At the r²SCAN with HSE06's shift level, melt-quenched amorphous Ge26Sb41Te33 (at.%) (remark: a learned potential made the glass) shows a real part of the refractive index at 1550 nm of 5.610. According to DFT-r2SCAN, melt-quenched amorphous W41Al13Ir13N33 (at.%) (remark: a learned potential made the glass; not converged) has a S(300 K) of 1.9 μV/K. At the r²SCAN+rVV10 level, melt-quenched amorphous (Ta2O5)0.481(ZrO2)0.4(SiO2)0.119 (remark: a learned potential made the glass) shows a high-frequency dielectric constant of 4.34 and a zero-frequency dielectric constant of 20.4. According to DFT-r2SCAN, melt-quenched amorphous (SiO2)0.726(Y2O3)0.274 (remark: a learned potential made the glass) has a ΔEf of -3.294 eV/atom. At the DFT-r2SCAN level, amorphous Ge33S31Te29Se7 (remark: a learned potential made the glass) shows a zero-frequency dielectric constant of 14.816. At the r²SCAN+rVV10 level, melt-quenched amorphous (La2O3)0.536(Al2O3)0.282(HfO2)0.182 (remark: a learned potential made the glass) shows a mass per unit volume of 5.738 g cm⁻³, a Young's modulus of elasticity of 90.286 GPa, an average coordination number of the cations of 5.853, a mean nearest-neighbour bond distance of 2.292 Å and an energy of formation of -3.591 eV/atom. At the DFT-HSE06 level, a N_i center in melt-quenched amorphous O63.64Zr18.18Al18.18 (mean value for the sites sampled) (remark: this method missed its lab check; a learned potential made the glass) shows an ε_vert(-2→-1) − E_VBM of 0.64 eV, a vertical charge transition level below the CBM, charge -2 to -1 of 4.58 eV, an ε_vert(-2→-3) − E_VBM of 4.27 eV, a vertical charge transition level below the CBM, charge -2 to -3 of 1.00 eV, an ε_vert(-3→-2) − E_VBM of 1.45 eV and a vertical charge transition level below the CBM, charge -3 to -2 of 3.82 eV. According to r²SCAN+rVV10, melt-quenched amorphous (SiO2)0.758(Bi2O3)0.242 (remark: a learned potential made the glass) has a volumetric mass density of 4.99 g cm⁻³. According to r²SCAN+rVV10, melt-quenched amorphous Si0.8B0.2O0.391N1.006 (remark: a learned potential made the glass) has a harmonic heat capacity at 500 K of 1.00 J/g·K and a harmonic heat capacity at 600 K of 1.08 J/g·K. According to DFT-HSE06, a Be_La center in melt-quenched amorphous O60La40 (mean value for the sites sampled) (remark: this method failed its lab check; a learned potential made the glass) has an E(0/-1) - E_VBM of 0.72 eV and an E_CBM - E(0/-1) of 4.04 eV. According to r²SCAN+rVV10, melt-quenched amorphous Si0.59Sr0.24B0.17O0.607N0.712 (remark: a learned potential made the glass) has a mean Born effective charge (BEC) on boron atoms of 1.84 e, a mean Born effective charge (BEC) on nitrogen atoms of -2.20 e, a mean Born effective charge (BEC) on oxygen atoms of -1.92 e, a mean Born effective charge (BEC) on silicon atoms of 3.14 e and a mean Born effective charge (BEC) on strontium atoms of 2.47 e. At the r²SCAN+rVV10 level, melt-quenched amorphous Si82H18 (mass density 2.341 g cm⁻³) (remark: a learned potential made the glass; this method failed its lab check; its conductivities tend to be low) shows an Allen–Feldman (AF) thermal conductivity at room temperature of 0.647 W/(m K) and a thermal diffusivity at room temperature of 0.357 mm²/s. At the r²SCAN+rVV10 level, melt-quenched amorphous (Nb2O5)0.729(Ga2O3)0.14(SiO2)0.131 (remark: a learned potential made the glass; this method failed its lab check; its conductivities tend to be low) shows an Allen–Feldman (AF) thermal conductivity at room temperature of 0.741 W/(m K) and a thermal diffusivity at room temperature of 0.355 mm²/s. At the r²SCAN+rVV10 level, melt-quenched amorphous Si0.51B0.29Ba0.2O1.183N0.315 (remark: a learned potential made the glass) shows a harmonic heat capacity at 500 K of 0.713 J/g·K and a harmonic heat capacity at 600 K of 0.759 J/g·K. According to r²SCAN+rVV10, melt-quenched amorphous Si0.93Al0.07O1.087N0.585 (remark: a learned potential made the glass) has a volumetric mass density of 2.58 g cm⁻³. According to r²SCAN+rVV10, amorphous Ge15In15Te70 (remark: a learned potential made the glass; this method failed its lab check; its conductivities tend to be low) has an Allen–Feldman κ at 600 K of 0.132 W/(m K).